First-principles data

* amorphous In-Ga oxide (In:Ga = 1:1), In atom (bonded to 6 O; 3.46 Å from the defect) at an O vacancy holding one H (charge -1; as H on metal; the missing O was bonded to 3 In; nearest metals In at 1.6 Å, In at 2.1 Å, Ga at 3.1 Å, In at 3.5 Å and In at 3.6 Å): r²SCAN (remark: such values missed their lab check, which had only other elements; a learned potential made the glass; it may ionize in a larger cell; metals trap two of the electrons, and in HSE06 such forms are almost never as stable as charge +1) C_Q (e²qQ/h) of ¹¹⁵In -354 MHz, asymmetry η_Q of the quadrupole coupling tensor 0.33
* amorphous phase of In-Ga-Zn-O with 1:4:1 cation stoichiometry, In atom (bonded to 6 O; to 5 O without the defect; 2.92 Å from the defect) at interstitial H (charge -1; as a hydroxyl; nearest metals Ga at 2.4 Å, Ga at 2.5 Å, In at 2.6 Å, Ga at 2.7 Å and In at 2.9 Å): HSE06 on r2SCAN geometries (remark: such values missed their lab check, which had only other elements; a learned potential made the glass; metals trap two of the electrons, and in HSE06 such forms are almost never as stable as charge +1; includes a lasting rearrangement of the glass) C_Q (e²qQ/h) of ¹¹⁵In 198 MHz
* amorphous In-Ga-Zn oxide (In:Ga:Zn = 3:1:1), In atom (bonded to 6 O; 2.99 Å from the defect) at interstitial H (charge -1; as H on metal; nearest metals Zn at 1.7 Å, In at 1.9 Å, In at 3.0 Å, In at 3.3 Å and Ga at 3.4 Å): r²SCAN (remark: such values missed their lab check, which had only other elements; a learned potential made the glass; usually not the lowest form at this charge) C_Q (e²qQ/h) of ¹¹⁵In -166 MHz, asymmetry η_Q of the quadrupole coupling tensor 0.55
* amorphous phase of In-Ga-Zn-O with 4:1:1 cation stoichiometry, In atom (neighbours O at 2.13, 2.15, 2.17 and 2.24 Å; H at 1.77 Å; nearest metal In at 3.08 Å; 1.77 Å from the defect) at interstitial H (charge -1; as H on metal; nearest metals In at 1.8 Å, In at 2.5 Å, In at 2.9 Å, Zn at 3.3 Å and Zn at 3.5 Å): r²SCAN (remark: such values missed their lab check, which had only other elements; a learned potential made the glass; usually not the lowest form at this charge; includes a lasting rearrangement of the glass) C_Q (e²qQ/h) of ¹¹⁵In -298 MHz, asymmetry η_Q of the quadrupole coupling tensor 0.89
* amorphous In2O3, In atom (bonded to 6 O; 3.90 Å from the defect) at an O vacancy holding two H (charge +2; as one H on metal and a hydroxyl; the missing O was bonded to 4 In; nearest metals In at 2.0 Å, In at 2.3 Å, In at 2.4 Å, In at 3.0 Å and In at 3.7 Å): r²SCAN (remark: such values missed their lab check, which had only other elements; a learned potential made the glass) C_Q (e²qQ/h) of ¹¹⁵In 165 MHz, asymmetry η_Q of the quadrupole coupling tensor 0.53
* amorphous In-Ga oxide (In:Ga = 2:1), In atom (bonded to 6 O; to 5 O without the defect; 2.37 Å from the defect) at interstitial H (charge -1; as a hydroxyl; nearest metals In at 2.4 Å, In at 2.5 Å, In at 2.6 Å, Ga at 2.8 Å and In at 3.1 Å): r²SCAN (remark: such values missed their lab check, which had only other elements; a learned potential made the glass; the structure isn't a minimum in HSE06; it may ionize in a larger cell; metals trap two of the electrons, and in HSE06 such forms are almost never as stable as charge +1) C_Q (e²qQ/h) of ¹¹⁵In 184 MHz, asymmetry η_Q of the quadrupole coupling tensor 0.29
* amorphous InGaZnO4 of low density (5.24 g/cm³), In atom (bonded to 5 O at 2.05 to 2.35 Å), defect-free, quenched sample 3: r²SCAN (remark: such values missed their lab check, which had only other elements; a learned potential made the glass) C_Q (e²qQ/h) of ¹¹⁵In 113 MHz, asymmetry η_Q of the quadrupole coupling tensor 0.68
* amorphous phase of In-Ga-Zn-O with 2:1:3 cation stoichiometry, In atom (bonded to 5 O; to 6 O without the defect; 2.59 Å from the defect) at an O vacancy holding one H (charge -1; as H on metal; the missing O was bonded to 2 In and 2 Zn; nearest metals Zn at 1.9 Å, In at 1.9 Å, Zn at 2.3 Å, In at 2.6 Å and Zn at 3.7 Å): HSE06 on r2SCAN geometries (remark: such values missed their lab check, which had only other elements; a learned potential made the glass; it may ionize in a larger cell; metals trap two of the electrons, and in HSE06 such forms are almost never as stable as charge +1) C_Q (e²qQ/h) of ¹¹⁵In -216 MHz
* amorphous In-Zn oxide (In:Zn = 5:1), In atom (bonded to 4 O at 2.01 to 2.13 Å), defect-free, quenched sample 1: HSE06 on r2SCAN geometries (remark: such values missed their lab check, which had only other elements; a learned potential made the glass) C_Q (e²qQ/h) of ¹¹⁵In 328 MHz
* amorphous indium-zinc oxide (1:1 In:Zn), In atom (bonded to 6 O; 2.60 Å from the defect) at interstitial H (charge +1; as a hydroxyl; nearest metals Zn at 2.4 Å, Zn at 2.6 Å, In at 2.6 Å, In at 2.8 Å and In at 3.0 Å): HSE06 on r2SCAN geometries (remark: such values missed their lab check, which had only other elements; a learned potential made the glass) C_Q (e²qQ/h) of ¹¹⁵In -146 MHz
* amorphous phase of In-Ga-Zn-O with 2:1:1 cation stoichiometry, In atom (bonded to 5 O at 2.04 to 2.27 Å), defect-free, quenched sample 6: LAK on r2SCAN geometries (remark: such values missed their lab check, which had only other elements; a learned potential made the glass) C_Q (e²qQ/h) of ¹¹⁵In 196 MHz
* amorphous In-Ga-Zn oxide (In:Ga:Zn = 4:2:3), In atom (bonded to 5 O; to 6 O without the defect; 2.49 Å from the defect) at an O vacancy holding one H (charge -1; as H on metal; the missing O was bonded to 1 In, 1 Ga and 2 Zn; nearest metals Ga at 1.7 Å, Zn at 2.1 Å, In at 2.5 Å, Zn at 2.9 Å and Zn at 3.5 Å): HSE06 on r2SCAN geometries (remark: such values missed their lab check, which had only other elements; a learned potential made the glass; it may ionize in a larger cell; metals trap two of the electrons, and in HSE06 such forms are almost never as stable as charge +1) C_Q (e²qQ/h) of ¹¹⁵In 270 MHz
* amorphous phase of In-Ga-Zn-O with 10:1:1 cation stoichiometry, In atom (bonded to 4 O; 3.13 Å from the defect) at interstitial H (charge -1; as H on metal; nearest metals In at 1.8 Å, In at 2.7 Å, In at 2.7 Å, In at 3.1 Å and In at 3.1 Å): HSE06 on r2SCAN geometries (remark: such values missed their lab check, which had only other elements; a learned potential made the glass; usually not the lowest form at this charge) C_Q (e²qQ/h) of ¹¹⁵In 282 MHz
* amorphous In-Ga-Zn oxide (In:Ga:Zn = 2:1:2), In atom (bonded to 5 O at 2.09 to 2.31 Å), defect-free, quenched sample 4: LAK on r2SCAN geometries (remark: such values missed their lab check, which had only other elements; a learned potential made the glass) C_Q (e²qQ/h) of ¹¹⁵In 166 MHz
* amorphous phase of In-Ga-Zn-O with 3:1:2 cation stoichiometry, In atom (bonded to 4 O at 2.03 to 2.07 Å), defect-free, quenched sample 3: LAK on r2SCAN geometries (remark: such values missed their lab check, which had only other elements; a learned potential made the glass) C_Q (e²qQ/h) of ¹¹⁵In -124 MHz
* amorphous In-Zn oxide (In:Zn = 2:1), In atom (bonded to 5 O; 3.89 Å from the defect) at an O vacancy holding one H (charge +1; as H on metal; the missing O was bonded to 3 In and 1 Zn; nearest metals Zn at 1.8 Å, In at 2.1 Å, In at 2.3 Å, In at 2.6 Å and In at 3.4 Å): HSE06 on r2SCAN geometries (remark: such values missed their lab check, which had only other elements; a learned potential made the glass) C_Q (e²qQ/h) of ¹¹⁵In -191 MHz
* amorphous phase of In-Ga-Zn-O with 1:1:4 cation stoichiometry, In atom (bonded to 5 O; 3.64 Å from the defect) at an O vacancy (charge +2; the missing O was bonded to 1 Ga and 3 Zn; nearest metals Zn at 1.8 Å, Zn at 2.3 Å, Zn at 2.3 Å, Ga at 2.3 Å and Ga at 3.2 Å): HSE06 on r2SCAN geometries (remark: such values missed their lab check, which had only other elements; a learned potential made the glass; includes a lasting rearrangement of the glass) C_Q (e²qQ/h) of ¹¹⁵In 215 MHz
* amorphous phase of In-Ga-Zn-O with 5:1:6 cation stoichiometry, In atom (bonded to 5 O; 3.91 Å from the defect) at an O vacancy holding one H (charge +1; as H on metal; the missing O was bonded to 2 In and 2 Zn; nearest metals Zn at 2.2 Å, In at 2.2 Å, Zn at 2.6 Å, Zn at 2.6 Å and In at 2.7 Å): LAK on r2SCAN geometries (remark: such values missed their lab check, which had only other elements; a learned potential made the glass) C_Q (e²qQ/h) of ¹¹⁵In 193 MHz
* amorphous phase of In-Ga-Zn-O with 2:2:1 cation stoichiometry, In atom (bonded to 6 O at 2.06 to 2.32 Å), defect-free, quenched sample 3: LAK on r2SCAN geometries (remark: such values missed their lab check, which had only other elements; a learned potential made the glass) C_Q (e²qQ/h) of ¹¹⁵In -262 MHz
* amorphous phase of In-Ga-Zn-O with 1:3:6 cation stoichiometry, In atom (bonded to 6 O at 2.17 to 2.24 Å), defect-free, quenched sample 1: LAK on r2SCAN geometries (remark: such values missed their lab check, which had only other elements; a learned potential made the glass) C_Q (e²qQ/h) of ¹¹⁵In 78 MHz
* amorphous indium-gallium oxide (3:1 In:Ga), In atom (bonded to 5 O; to 6 O without the defect; 2.40 Å from the defect) at an O vacancy (charge +2; the missing O was bonded to 3 In; nearest metals In at 2.3 Å, In at 2.4 Å, In at 2.5 Å, In at 2.8 Å and Ga at 3.7 Å): r²SCAN (remark: such values missed their lab check, which had only other elements; a learned potential made the glass) C_Q (e²qQ/h) of ¹¹⁵In 242 MHz, asymmetry η_Q of the quadrupole coupling tensor 0.82
* amorphous phase of In-Ga-Zn-O with 5:1:3 cation stoichiometry, In atom (bonded to 6 O at 2.12 to 2.51 Å), defect-free, quenched sample 2: HSE06 on r2SCAN geometries (remark: such values missed their lab check, which had only other elements; a learned potential made the glass) C_Q (e²qQ/h) of ¹¹⁵In -111 MHz
* amorphous In-Zn oxide (In:Zn = 1:2), In atom (bonded to 5 O; to 6 O without the defect; 3.33 Å from the defect) at interstitial H (charge -1; as H on metal; nearest metals Zn at 1.6 Å, Zn at 1.8 Å, Zn at 2.3 Å, Zn at 3.1 Å and In at 3.3 Å): HSE06 on r2SCAN geometries (remark: such values missed their lab check, which had only other elements; a learned potential made the glass; usually not the lowest form at this charge; includes a lasting rearrangement of the glass) C_Q (e²qQ/h) of ¹¹⁵In 96 MHz